Calculated properties

Task: estimate the r²SCAN result for W at the Σ13 (510)[001] symmetric tilt grain boundary in bcc Mo (substituting on the most open Mo site, one solute atom per 0.76 nm²) (remark: this method missed its lab check).
Answer: ΔE_seg (bulk Mo substitutional reference, negative = exothermic segregation) 0.09 eV

Q: What does r²SCAN give for W at the Mo(001)/TiN(001) coincidence interface (one solute atom per 0.79 nm², matched at 8:9 surface cells, rotated by 45°, TiN strained by -0.7% and -0.7%) (remark: not checked against measurements; an idealized interface, with no sites tried inside the TiN)?
A: The lowest segregation energy, referenced to a substitutional site in bulk Mo (negative values favour segregation) is 0.15 eV.